HSE06 predicts that indium tantalate (C2/m) has a calculated band-gap energy of 5.20 eV.